First-principles data

DFT (r2SCAN) gives CaEu(OH)2Br2 in P3m1 a magnetisation μ_0M of 0.55 T.

DFT (r2SCAN) predicts that IrTiSr in P4/nmm (remark: metallic, and in good metals electrons carry most of the heat) has a Wiedemann–Franz electronic thermal conductivity at 300 K of 8.1 W m-1 K-1, a K/μ of 2.84, a longitudinal elastic wave velocity (v_l) of 2.54 km/s, a v_t of 1.24 km/s, a mean sound velocity v_m of 1.39 km/s, a θ_Debye of 140 K and a minimum phonon thermal conductivity of 0.32 W m-1 K-1.

DFT (r2SCAN) gives AlZn6Pd2 in C2/m a resistivity–mean free path product along the worst axis of 12.1 ×10⁻¹⁶ Ω m².

r2SCAN+U gives FeAl2P3O12 in P1 a spacing between the uppermost valence band and the next one of like spin of 0.01 eV.

DFT (r2SCAN) gives ZnCuHf in Immm a per-atom electron population of the occupied Hf(5d) states of 3.5, a centre of gravity of the occupied Hf 5d states with respect to the Fermi energy of -2.32 eV, a per-atom electron population of the occupied Cu(3d) states of 9.7, a centre of gravity of the occupied Cu 3d states with respect to the Fermi energy of -3.42 eV, a per-atom electron population of the occupied Zn(3d) states of 9.9 and a centre of gravity of the occupied Zn 3d states with respect to the Fermi energy of -7.48 eV.

r2SCAN+rVV10 predicts that Pu2PaCs3Te6 in C2/m has a heat of formation of -1.39 eV per atom.

r2SCAN+SOC gives Li2Th(AsO4)2 in P21/c a spin splitting ΔE_VB of 0.00 meV, a valence-band spin-splitting strength α_v of 0.00 eV Å, a SOC-induced conduction-band spin splitting of 0.00 meV and a CB spin-splitting coefficient α of 0.00 eV Å.

r2SCAN+U gives VO(SO4)·H2O in P212121 a V magnetic moment of 0.77 Bohr magnetons.

r2SCAN+rVV10 predicts that Bi2PdLa5 in Pnma has an average Bader charge of La of 1.08 e, an average Bader charge of Pd of -1.97 e and an average Bader charge of Bi of -1.72 e.

r2SCAN+rVV10 shifted to the HSE06 gap predicts that TcAgTlBr6 in P312 has a theoretical absorption onset energy minus bandgap of 0.10 eV, an energy at which direct absorption first reaches 10 per micrometre of 2.03 eV, a linear absorption coefficient (direct transitions, 589 nm) of 12 per μm and an ideal solar cell efficiency for a 0.5 μm thick absorber with direct absorption only of 23.9 %.

DFT (r2SCAN) predicts that Ag6BO8S in I41/amd has a 400–700 nm absorption cross section per volume of a sphere in water in the small-particle limit of 6.6 μm²/μm³ and a 700–1350 nm absorption cross section per volume of a sphere in water in the small-particle limit of 4.5 μm²/μm³.

r2SCAN+rVV10 gives SrTlNaCl6 in P-31c an average Bader charge of Na of 0.89 e, an average Bader charge of Tl of 1.41 e, an average Bader charge of Sr of 1.64 e and an average Bader charge of Cl of -0.66 e.

r2SCAN shifted to the HSE06 gap predicts that Na4WO5 in P-1 has a refractive index (589 nm, 37° from c) of 1.87, a principal refractive index at 589 nm (46° from b) of 1.88 and a real part of the refractive index at 589 nm with the electric field 39° off the a axis of 1.98.

hybrid DFT (HSE06) gives C10H17N3O6 in P-1 a theoretical energy band gap of 1.88 eV.

DFT (r2SCAN) predicts that CoInGa2 in Cmcm has a plasma energy ħω_p of 4.15 eV, a root-mean-square Fermi velocity of 5.38 ×10⁵ m/s, a ρλ of 16.5 ×10⁻¹⁶ Ω m², a ħω_p,min of 3.00 eV, an ω_p,max of 4.79 eV and a resistivity scaling figure of merit ρλ for the best axis of 13.0 ×10⁻¹⁶ Ω m².

DFT (r2SCAN) gives Ba3RuO6 in C2/m a largest on-site spin moment (sphere-integrated) of 1.07 Bohr magnetons.